* monoclinic HfO2 (space group P2_1/c, No. 14), Ru_i, net spin 1 μB at charge -1 and 0 μB at charge -2: r2SCAN (remark: one charge is never the lowest (negative U); such barriers missed their lab check, and real ones can be far lower) classical capture barrier from the configuration-coordinate curves (electron capture at charge -1) 0.01 eV, Marcus capture barrier (electron capture at charge -1) 0.01 eV
* α-Al2O3 (space group R-3c, No. 167), Os_Al, net spin 1 μB at charge -4 and 2 μB at charge -5, in a metastable form at charge -4: r2SCAN (remark: one charge is never the lowest (negative U); the same atoms are lower as another defect; an unsure charge correction; such barriers missed their lab check, and real ones can be far lower) classical capture barrier from the configuration-coordinate curves (electron capture at charge -4) 0.04 eV, Marcus capture barrier (electron capture at charge -4) 0.03 eV, Marcus capture barrier (hole capture at charge -5) 2.16 eV
* wurtzite GaN (space group P6_3mc, No. 186), Ir_i, net spin 0 μB at charge +1 and 1 μB at charge 0: HSE06 (remark: a lower electronic state was found; such barriers missed their lab check, and real ones can be far lower) classical capture barrier from the configuration-coordinate curves (electron capture at charge +1) 0.01 eV, Marcus capture barrier (electron capture at charge +1) 0.00 eV, Marcus capture barrier (hole capture at charge 0) 0.31 eV
* Si-I, Bi_Si-Zn_Si associate, net spin 1 μB at charge 0 and 0 μB at charge -1: HSE06 (remark: from an extrapolated curve; such barriers missed their lab check, and real ones can be far lower) classical capture barrier from the configuration-coordinate curves (electron capture at charge 0) 0.78 eV
* β-Si3N4 (space group P63/m), Ga on Si's site, net spin 1 μB at charge 0 and 0 μB at charge -1: DD-r2SCAN (remark: from an extrapolated curve; such barriers missed their lab check, and real ones can be far lower) classical capture barrier from the configuration-coordinate curves (hole capture at charge -1) 0.05 eV, Marcus capture barrier (hole capture at charge -1) 0.02 eV
* Hf1 O4 Zr1 (space group Pc, No. 7), Ga_Hf, net spin 1 μB at charge 0 and 0 μB at charge -1: r2SCAN (remark: the same atoms are lower as another defect; such barriers missed their lab check, and real ones can be far lower) classical capture barrier from the configuration-coordinate curves (electron capture at charge 0) 1.82 eV
* alpha-quartz SiO2 (space group P3221), interstitial Pt, net spin 0 μB at charge 0 and 1 μB at charge -1: HSE06 (remark: one charge is never the lowest (negative U); one vibration describes it poorly; such barriers missed their lab check, and real ones can be far lower) classical capture barrier from the configuration-coordinate curves (electron capture at charge 0) 0.09 eV
* β-Ga2O3 (space group C2/m), interstitial N, net spin 1 μB at charge +4 and 0 μB at charge +3: HSE06 (remark: the same atoms are lower as another defect; the host also self-traps holes; such barriers missed their lab check, and real ones can be far lower) classical capture barrier from the configuration-coordinate curves (hole capture at charge +3) 0.28 eV
* Ga1 In1 O4 Zn1 (space group P2/m, No. 10), Li_Zn, with its cations ordered, net spin 1 μB at charge 0 and 0 μB at charge -1: HISS (remark: such barriers missed their lab check, and real ones can be far lower) classical capture barrier from the configuration-coordinate curves (electron capture at charge 0) 0.44 eV
* m-ZrO2, Te_O, on the O site with 4 Zr neighbours at a mean 2.21 Å, net spin 0 μB at charge +4 and 1 μB at charge +3: r2SCAN (remark: it has rearranged away from the named sites; one charge is never the lowest (negative U); the host also self-traps holes; such barriers missed their lab check, and real ones can be far lower) classical capture barrier from the configuration-coordinate curves (hole capture at charge +3) 0.14 eV, Marcus capture barrier (hole capture at charge +3) 0.15 eV
* 4H-SiC, Ni_Si, on the hexagonal site of Si, net spin 1 μB at charge +1 and 2 μB at charge 0: HSE06 (remark: from an extrapolated curve; such barriers missed their lab check, and real ones can be far lower) classical capture barrier from the configuration-coordinate curves (hole capture at charge 0) 0.02 eV
* zinc blende SiGe (space group F-43m, No. 216), C_Si-Va_Si associate, an ordered alloy, net spin 1 μB at charge +1 and 0 μB at charge 0: HISS (remark: the same atoms are lower as another defect; the spin is unsure; may be a broken-symmetry spin state; such barriers missed their lab check, and real ones can be far lower) classical capture barrier from the configuration-coordinate curves (hole capture at charge 0) 0.06 eV, Marcus capture barrier (hole capture at charge 0) 0.04 eV